formula, symmetry, case, theory, remark, result
Ni4 Rh1 Sc1, F4̄3m, "neutral scandium on the rhodium site (ScRh), 24 atoms/cell", DFT-LDA, -, DOS near E_F (about ±0.4 eV) 1.308 states/eV per atom; M_tot per cell 0.001 Bohr magnetons; maximum atom-resolved spin moment 0.000 Bohr magnetons
ordered Ba₂Si₀.₅Ge₀.₅O₄, Pm, -, HSE06 hybrid DFT, -, ΔE_mix vs. P21/m Ba₂SiO₄ and P21/m Ba₂GeO₄ 3.973 meV per atom
ordered Na₀.₅Li₀.₅RaAgAs₂, C222, -, LAK, -, DOS near E_F (about ±0.4 eV) 0.105 states/eV per atom
Cr1 In2 O6 Sc1, R3, -, M06-SX, -, theoretical largest gap near E_F 4.139 eV; theoretical energy of the lowest unoccupied state relative to the highest occupied state 4.139 eV; maximum atom-resolved spin moment 2.974 Bohr magnetons
corundum-type In2O3, R-3c, "Na substituting for In, 1 in 16", SevenNet-l3i5+D3(BJ) (machine-learned potential), -, substitutional energy 3.11 eV
Ir1 Ni3 Sc2, R3̄m, -, r2SCAN meta-GGA, -, a 4.836 Å; c-axis lattice parameter 12.59 Å
InBi (indium bismuthide), Pmmn, "(010) face, t_film = 16.9 Å", r2SCAN meta-GGA, doubtful: it includes the strain energy of another functional's geometry, surface energy γ 0.38 J/m²
Ru4 Sc1 Zr5, P4/mmm, -, HSE06 hybrid DFT, doubtful: it includes the strain energy of another functional's geometry, formation enthalpy -0.65 eV per atom
Hf2 Se10 V2 Zr1, C2/m, "two-dimensional structure, 2 monolayers", HSE06+D3(BJ), -, theoretical VBM–CBM gap 0.00 eV
Pd4Au2Ag, P1, "neutral H interstitial, 28-atom cell, from the pure elements", HSE06 hybrid DFT, doubtful: it includes the strain energy of another functional's geometry, formation enthalpy -0.33 eV
Co2 Fe1 Ni2, R3̄m, "(101̄1) face, t_film = 6.4 Å", r2SCAN meta-GGA, -, magnetic moment 1.66 μ_B/atom
B2 Ca1 Rh2, Fddd, "(010) face, t_film = 4.6 Å", rMS-RPBEl, -, DOS near E_F (about ±0.2 eV) 0.422 states/eV per atom
ordered InP₀.₅As₀.₅, P6̄m2, "(112̄0) face, t_film = 5.8 Å", PBEsol+D3(BJ), doubtful: it includes the strain energy of another functional's geometry, surface energy γ 0.97 J/m²
thortveitite-type indium disilicate, -, -, r2SCAN meta-GGA, -, Voigt–Reuss–Hill shear modulus 69.46 GPa; Hill Young's modulus E_H 183.6 GPa; Hill-averaged Poisson ratio 0.322; longitudinal wave speed c_L in a polycrystal 7.274 km s⁻¹; isotropic aggregate V_S 3.731 km s⁻¹; θ_D from elastic constants 542.9 K
ordered In₀.₂₅Al₀.₇₅P₀.₇₅As₀.₂₅, Cm, "(010) face, t_film = 4.0 Å", DFT (PBEsol), -, EA 3.81 eV
Cu1 Mg5 Zn4, P4/mmm, "neutral zinc on the magnesium site (ZnMg) (site 3 of 3), supercell size: 40 atoms, reference: pure elements", DFT (PBEsol), -, formation enthalpy -0.05 eV
Cd1 Pb3 Te4, R3̄m, "(112̄0) face, t_film = 4.5 Å", HSE06 hybrid DFT, -, theoretical min. direct gap 1.810 eV
Al1 As3 Ga5 N3, P3m1, "tin substituting for gallium (SnGa) (site 5 of 5), 1 in every 15 substituted", r2SCAN meta-GGA, -, a 3.612 Å; c-axis lattice parameter 17.94 Å; mean dopant–nearest-neighbour distance 2.133 Å; relative change in volume per atom 2.554 %
La2Pd3InGa4, C222, "Si substituting for Ga (site 1 of 3), 1 in 12", DFT (PBEsol), -, DOS near E_F (about ±0.4 eV) 0.559 states/eV per atom
Cu2 Ga1 Rh1 Sc4, R3̄m, -, r2SCAN meta-GGA, -, formation enthalpy -0.61 eV per atom
Ga1 N1 Zr3, Cmcm, -, r2SCAN meta-GGA, -, a 3.397 Å; lattice parameter b 11.42 Å; c-axis lattice parameter 8.846 Å; crystallographic density D_x 6.918 g/cm³; mean NN distance 2.382 Å; shortest nearest-neighbor distance 2.272 Å
YZrZn2, P4/mmm, -, DFT (PBEsol), without LO-TO splitting, highest optical phonon frequency at Γ 175 1/cm
Ba1 Si1 Sr1, Pnma, "(100) face, t_film = 4.2 Å", BLYP, -, EA 1.92 eV
Al6 Ga1 N1 P6, Cm, "mercury substituting for aluminum (HgAl) (site 2 of 6), 1 in every 18 substituted", PBEsol+D3(BJ), doubtful: it includes the strain energy of another functional's geometry, substitutional energy 2.25 eV